HISS predicts that orthorhombic Mo2AlRh (space group Cmmm, no. 65) (fixed Mo2IrRh cell) has an electronic density of states near the Fermi level (within about 0.2 eV) of 0.567 states/eV per atom and an avg. Fermi velocity v_F of 4.589 10⁵ m/s.
DFT-LDA predicts that monoclinic SiBr2Cl (space group C2/m, no. 12) (under 1.5 GPa pressure) has an average volume per atom of 25.0 Å^3/atom.
DFT (PBEsol) predicts that Gd6TeO12 (space group R-3) (remark: without LO-TO splitting) has a maximum zone-center phonon frequency (no LO-TO splitting) of 661 cm⁻¹.
DFT (PBEsol) gives tetragonal Ca3Sc2O6 (space group I4/mmm, no. 139) an average volume per atom of 13.5 Å^3/atom.
HSE06 hybrid DFT predicts that rhombohedral Pb2BiNbO6 (space group R3, no. 146) (fixed Sn2BiNbO6 cell) has a computed minimum direct band gap of 3.529 eV.
DFT-LDA gives trigonal tellurium (Te) (space group P3121, no. 152) ([0001], [1-100] shear strain component = +4.5%) (remark: doubtful: it relaxed to a cell whose proportions differ from the given one's by over 8%) a lowest ω_opt(Γ) (< 0 if imaginary) of 73.55 cm⁻¹.
HSE06 hybrid DFT predicts that NiAs-type SnCu (space group P63/mmc) (+2.4% biaxial strain in the (10-10) plane) has a lowest ω_opt(Γ) (< 0 if imaginary) of 94.81 cm⁻¹.
DFT (PBEsol) predicts that monoclinic CaNbSbO6 (space group Cm, no. 8) has a mean electronic dielectric constant ε_∞ of 4.111 and an orientationally averaged refractive index in the long-wavelength limit of 2.027.